Simulation summary

SrCaGe [Pnma], temperature: 900, doping: 20 by r²SCAN's bands with HSE06's correction to the gap (with spin-orbit coupling) -> theoretical band gap (+) or band overlap (−) with spin–orbit coupling 0.85 eV